First-principles data

W$_{4}$Zn$_{4}$Na$_{2}$SiO$_{16}$F$_{6}$ (#12) by HSEsol → net magnetic moment μ 0.00 μB per atom